Computed values

Ru3Ir (space group Pmm2)
functional: DFT (LDA)
density of electronic states g(E) within roughly 0.2 eV on either side of the Fermi level: 0.816 states/eV per atom
average electron speed at the Fermi level: 5.789 10⁵ m/s

La3Ru2Sn3 (space group C2/m)
functional: DFT-r2SCAN
density of electronic states g(E) within roughly 0.2 eV on either side of the Fermi level: 0.549 states/eV per atom
isotropic shear modulus μ (Hill approximation): 33.94 GPa
modulus of elasticity (Hill average): 87.51 GPa
ν (Hill average): 0.289
polycrystalline longitudinal sound velocity: 3.839 km/s
isotropic aggregate VS: 2.091 km/s

Zn4Se3 (space group R-3m)
functional: BEEF-vdW
density of electronic states g(E) within roughly 0.2 eV on either side of the Fermi level: 0.391 states/eV per atom

CrRh5 (space group Cmmm)
functional: TM
density of electronic states g(E) within roughly 0.2 eV on either side of the Fermi level: 0.938 states/eV per atom
spin polarization near the Fermi level: 23.22 %
maximum local spin moment: 1.784 Bohr magnetons

Ti2CoRuSi2 (space group R3m)
functional: OFR2
density of electronic states g(E) within roughly 0.2 eV on either side of the Fermi level: 0.664 states/eV per atom

TiAu4 (space group I4/m)
functional: AM05
density of electronic states g(E) within roughly 0.2 eV on either side of the Fermi level: 0.708 states/eV per atom

YPo (space group Fm-3m)
functional: DFT-HSE06
density of electronic states g(E) within roughly 0.2 eV on either side of the Fermi level: 0.517 states/eV per atom
average electron speed at the Fermi level: 9.055 10⁵ m/s

Hf2Ti4NiSb (space group Pm), +1.6% biaxial strain in the (100) plane
functional: r2SCAN+SOC
density of electronic states g(E) within roughly 0.2 eV on either side of the Fermi level: 0.956 states/eV per atom